{"compound": "Cu4O9P2", "space_group": "Pnma", "method": "HSE06", "theoretical E_gap [eV]": 3.49}
{"compound": "Pt3MgSr2Sb4", "space_group": "P-4m2", "method": "r2SCAN", "density of states at the Fermi level [per eV per atom]": 0.26}
{"compound": "Rh2YSi2", "space_group": "I4/mmm", "method": "r2SCAN", "Vzz at the Y nucleus [×10²¹ V/m²]": -3.24, "Y-site field-gradient asymmetry parameter": 0.00, "Vzz at the Rh nucleus [×10²¹ V/m²]": -1.71, "Rh-site field-gradient asymmetry parameter": 0.00, "Vzz at the Si nucleus [×10²¹ V/m²]": 0.79, "Si-site field-gradient asymmetry parameter": 0.00}
{"compound": "Sc2La2As2O", "space_group": "I4/mmm", "method": "r2SCAN", "ΔHf [eV atom⁻¹]": -1.94}